La3AlTe6 [Cmc2_1, orthorhombic] | r²SCAN+rVV10 | modulus of rigidity (G) 18 GPa | E-modulus 47 GPa
Pb6S5 [C2/m, monoclinic] | optB86b-vdW | mass density 7.71 g/cm3 | decomposition energy ΔEd (compound minus competing phases) 94 meV/atom | DOS(EF) 0.07 per eV per atom
Y3HgTe2 [Immm], (103) surface | r²SCAN+rVV10 | E_surf 0.77 J/m²
sulvanite-type copper niobium selenide | DFT (r2SCAN) | αV/3 at 300 K (r2SCAN, full QHA) 14.7 ppm/°C | percentage of the positive CTE contribution offset by negative-Grüneisen modes at 300 K (r2SCAN) 3 %
Sc4Pt2In5 [P2/m, monoclinic] | DFT (r2SCAN) | mass density 8.05 g/cm3 | decomposition energy ΔEd (compound minus competing phases) 23 meV/atom | atomization energy per atom 4.39 eV atom⁻¹ | DOS(EF) 0.52 per eV per atom
Sc3AlC4 [Immm, orthorhombic] | DFT (PBEsol) | magnetic moment per atom 0.00 μ_B/atom
InAsS [Pnma, orthorhombic], (001) surface | DFT-LDA | ionization energy 5.44 eV
FeGa2Al6 [P-62m] | r²SCAN+rVV10 | ΔHf -0.05 eV atom⁻¹